PtPdAgAl (P4mm), Cd substituting for Al, 1 in 8 by r2SCAN (remark: doubtful) → energy of substitution 2.15 eV
MgIrCoAl (F-43m), Zn substituting for Co, 1 in 8 by r2SCAN+rVV10 → energy of substitution -0.55 eV
MnFe2Ni4Ga (Amm2) by rev-vdW-DF2 → magnetization M 1.20 μ_B/atom
HfZrVS6 (R3), ultrathin sheet, 1 monolayer by r2SCAN+D3(BJ) → cleaving energy 0.37 J m-2
BaTeSe2 (P4mm), rubidium replacing barium (Rb_{Ba}), substituted fraction x = 1/8 by r2SCAN+SOC (remark: doubtful: it includes the strain energy of another functional's geometry) → energy of substitution 2.26 eV
TiWB2 (Amm2), neutral antisite tungsten on the titanium sublattice (W_{Ti}), 28 atoms per supercell by PBEsol → density of electronic states g(E) within roughly 0.4 eV on either side of the Fermi level 0.274 states/eV per atom
Pt4PdS8 (R-3m), neutral interstitial palladium (Pd_{i}), 26 atoms per supercell by GFN1-xTB (tight binding) → density of electronic states g(E) within roughly 0.4 eV on either side of the Fermi level 0.386 states/eV per atom
AgInP2Se6 (P-31c), gold replacing silver (Au_{Ag}), substituted fraction x = 1/4 by LC-ωPBE → calculated width of the largest electronic gap close to EF 5.686 eV, calculated energy of the lowest unoccupied state relative to the highest occupied state 5.686 eV
Ag4Cu3Pd3 (Cmmm) by SevenNet-0 (machine-learned potential) (remark: doubtful: the cell and its end members may not have kept one structure) → mixing enthalpy with respect to I4/mmm Ag2Cu3 and I4/mmm Ag2Pd3 -53.18 meV/atom
Ga2AlAsTe3 (Cm) by PET-OMat-S (machine-learned potential) → lowest optical phonon frequency at Γ (imaginary shown as negative) 32.48 cm^-1
Nb2Co2In (P4/mbm), (101) facet, film 8.4 angstroms in thickness by r2SCAN → average nearest-neighbour interatomic distance 2.467 Å, film thickness (nucleus to nucleus) 7.465 Å, shortest interatomic contact 2.337 Å
TaMo3S4Se4, tellurium replacing sulfur (Te_{S}) (site 2 of 4) in a sheet, substituted fraction x = 1/12 by PBEsol → energy of substitution 1.17 eV